Computed values

| crystal | space group | system | theory | mean radial displacement of the defect's first coordination shell (positive outward) [angstrom] | displacement d$_{max}$ of the most displaced host atom [angstrom] |
|---|---|---|---|---|---|
| monoclinic Cu$_2$RhSe$_4$ | P2/m | neutral Se-site vacancy (V$_{\mathrm{Se}}$) (next to 2 Cu and 2 Rh), 28-atom cell | r2SCAN | 0.209 | 0.404 |